Calculated properties

r²SCAN on r²SCAN+rVV10 geometries predicts that a free-standing (100) film of 6 cation layers cut from polar orthorhombic (Pca21) ZrO2 (polar axis c, 1×2 cell, bare, doped with 1 N for O and 1 F for O per 51 Å² cell, dopants in the outermost cation layer) (remark: the same calculation in r2SCAN+rVV10 missed its lab check; the doped film is only metastable with the dopants in the middle) has a segregation energy E_seg relative to the slab center (negative = favorable) of -0.790 eV per N.